crystal, space group, case, method, remark, result
cubic wolfram (W), No. 229, "[010] step on the (100) surface, non-reconstructed (901) vicinal slab, 1 ML step height, 14.2 Å terrace width", LDA on rescaled PBEsol geometries, the same calculation in r2SCAN+rVV10 missed its lab check; not converged with the slab's thickness or the k-mesh; the unreconstructed terrace may be unstable against steps, step formation energy E_step per unit cell along the step -46 meV; step line energy -14.5 meV/Å
TiN, Fm-3m, "B step (close-packed, with a triangular microfacet) on the Ti-ended (111) surface, unreconstructed, one layer high, from the vicinal (332) surface with terraces 13.8 Å wide, lowest-energy edge termination in PBEsol at midway chemical potentials, whose least coordinated atom is Ti with 3 neighbours, with 0.67 more N atoms per period than the crystal and its terraces would have", r2SCAN+rVV10 on rescaled PBEsol geometries, "this method missed its lab check; run without spin, though a magnetic state lies lower; the unreconstructed terrace may be unstable against steps", step-edge formation energy per repeat (Δμ at the centre of the window between the elemental limits) -631 meV; E_step per unit length (μ midway between the pure-element limits) -210.8 meV/Å; ledge energy per edge period in equilibrium with a pure titanium reservoir 733 meV; ledge energy per edge period in equilibrium with a pure nitrogen reservoir -1995 meV
cubic copper (Cu), No. 225, "[1-10] step on the (110) surface, non-reconstructed (7 7 -1) vicinal slab, 1 ML step height, 12.5 Å terrace width", PBEsol, the same calculation in r2SCAN+rVV10 missed its lab check; not converged with the slab's thickness or the k-mesh, step formation energy E_step per unit cell along the step 7 meV; step line energy 2.6 meV/Å
Ni, Fm-3m, "step along [011] on the (100) surface, unreconstructed, one layer high, from the vicinal (11 -1 1) surface with terraces 13.5 Å wide", RPBE on rescaled PBEsol geometries, the same calculation in r2SCAN+rVV10 missed its lab check, step formation energy E_step per unit cell along the step 161 meV; step line energy 64.0 meV/Å
cubic platinum (Pt), No. 225, "[11-2]-oriented open step edge on the (111) face, non-reconstructed (132) vicinal slab, 1 ML step height, 5.5 Å terrace width", r2SCAN+rVV10 on rescaled PBEsol geometries, this method missed its lab check, step formation energy E_step per unit cell along the step 869 meV; step line energy 180.3 meV/Å
hexagonal cobalt metal (Co), No. 194, "[-12-10] step (for a miscut toward (0001)) on the (10-11) surface, (10-12) vicinal slab, no reconstruction, step height 1 layer, terrace width 5.5 Å, short first interlayer spacing on the terrace, lowest-energy step-edge termination (PBEsol), minimum coordination number 7 at Co", r2SCAN+rVV10 on rescaled PBEsol geometries, "this method missed its lab check; depends on the convention for the terraces' area, here their perpendicular projection", step formation energy E_step per unit cell along the step 232 meV; step line energy 93.9 meV/Å